DFT results

HgTe (P42/mnm, no. 136), ε_biax = +0.5% in the (001) plane; r²SCAN; strain energy Es: 0.284 meV per atom; ⟨σ∥⟩ (tension positive): 0.243 GPa
YSc3In2N6 (P3m1), +4.5% biaxial strain in the (10-10) plane; r²SCAN; strain energy Es: 57.83 meV per atom; ⟨σ∥⟩ (tension positive): 15.23 GPa
Ga2BP3 (P3m1, no. 156), -2.4% [0001] uniaxial strain; r²SCAN; strain energy Es: 7.449 meV per atom; σ_uniaxial (tensile > 0): -5.703 GPa
zincite (ZnO), ε_biax = +1.6% in the (11-20) plane, all other strains zero; GGA-PBEsol; strain energy Es: 4.401 meV per atom; ⟨σ∥⟩ (tension positive): 4.838 GPa
Cd4Zn3S5Te2 (R3m, no. 160), ε_biax = -0.5% in the (0001) plane; r2SCAN+rVV10; strain energy Es: 0.376 meV per atom; ⟨σ∥⟩ (tension positive): -0.479 GPa
SrTe (P63/mmc, no. 194), +2.4% [11-20] uniaxial strain; PET-MAD-S 1.6 (machine-learned potential); strain energy Es: 3.006 meV per atom; σ_uniaxial (tensile > 0): 1.067 GPa
coesite (SiO2) (C2/c, no. 15), ε_biax = +1.2% in the (100) plane; GGA-PBEsol; strain energy Es: 2.005 meV per atom; ⟨σ∥⟩ (tension positive): 2.277 GPa
Ag2ZnSiO4 (Pc, no. 7), +0.5% [001] uniaxial strain; GGA-PBEsol; strain energy Es: 0.045 meV per atom; σ_uniaxial (tensile > 0): 0.247 GPa
Ge3Ga3Sb3SeS2 (P31m, no. 157), +2% [11-20] uniaxial strain; MACE-MPA-0+D3(BJ) (machine-learned potential); strain energy Es: 1.179 meV per atom; σ_uniaxial (tensile > 0): 0.722 GPa
Cs3RbLi2P2 (Pm), -1.5% uniaxial strain along [100]; PET-OMAD-S (machine-learned potential); strain energy Es: 0.287 meV per atom; σ_uniaxial (tensile > 0): -0.196 GPa
anatase TiO2 (I41/amd, no. 141), +1.5% shear deformation between [100] and [001]; rigid-ion Morse (force field); strain energy Es: 0.595 meV per atom; stress in shear: 1.113 GPa
CdZnSSe (Pmm2, no. 25), ε_biax = -1.2% in the (001) plane; MACE-MPA-0 (machine-learned potential); strain energy Es: 1.224 meV per atom; ⟨σ∥⟩ (tension positive): -0.670 GPa